First-principles data

r²SCAN on r²SCAN+rVV10 geometries predicts that a surface N atom (bonded to H and Al, and to Hf of the adsorbate; 0.1 Å above the adsorbate-free surface's top heavy atom) beside the adsorbed product of the step N-H* + N-Hf(NH2)3* → (N)2Hf(NH2)2* + NH3 (earlier: HfCl4 binds at N-H and loses Cl as HCl, then NH3 replaces the grafted group's Cl with NH2, releasing HCl (three times)) on AlN(10-10) surface with every topmost Al capped by one NH<sub>2</sub> and every topmost N by one H (coverage 1.08 per nm²) (remark: the product may have lower forms) has a ground-state QTAIM charge of N of -1.73 e and a Bader charge on N in the core-hole state, including the charge of the hole of -1.41 e. r²SCAN gives N on B's site in BN [F-43m] (charge 0) a Q_N (Bader, single atom at r = 0.0 Å from the defect centre) of -0.13 e, a mean Bader charge per atom for 3 N atoms lying 1.4 Å from the defect center of -1.44 e, a Q_N (Bader, single atom at r = 2.3 Å from the defect centre) of -2.19 e, a mean Bader charge per atom for 3 B atoms lying 2.3 Å from the defect center of 2.20 e, a mean Bader charge per atom for 6 B atoms lying 2.6 Å from the defect center of 2.19 e and a mean Bader charge per atom for 2 N atoms lying 2.6 Å from the defect center of -2.19 e. r²SCAN gives Au<sub>Si</sub> in β-silicon nitride (charge -1) (remark: the ground state's spin is unsure) a mean Bader charge per atom for 2 N atoms lying 2.0 Å from the defect center of -1.90 e, a Q_N (Bader, single atom at r = 2.1 Å from the defect centre) of -1.94 e, a Q_N (Bader, single atom at r = 2.2 Å from the defect centre) of -2.07 e, a Q_Si (Bader, single atom at r = 2.7 Å from the defect centre) of 3.08 e, a Q_N (Bader, single atom at r = 2.8 Å from the defect centre) of -2.25 e and a Q_Si (Bader, single atom at r = 2.8 Å from the defect centre) of 3.08 e. r²SCAN on r²SCAN+rVV10 geometries gives an N atom (in a molecule with no bond to the surface; bonded to H, C and Si) of intact adsorbed SiH2(NHtBu)2 on a-SiO<sub>2</sub> with OH coverage of 4.1 nm⁻² (coverage 0.69 per nm²) (remark: one small patch, and a learned potential made the glass; the surface is metastable, as it has a lower form) a ground-state QTAIM charge of N of -1.59 e, a Bader charge on N in the core-hole state, including the charge of the hole of -1.39 e and an adsorbate's uptake of Bader electrons in response to core ionisation (overstates the charge transfer) of 0.07.